Computed values

[LDA] Al3BN4 (P-6m2) (remark: doubtful: it relaxed to a cell whose proportions differ from the given one's by over 8%): energy of mixing from BN and AlN in the P-6m2 structure = 467.1 meV/atom
[rVV10] AlBN2 (Amm2) (remark: doubtful: the cell and its end members may not have kept one structure): energy of mixing from BN and AlN in the P-6m2 structure = 200.8 meV/atom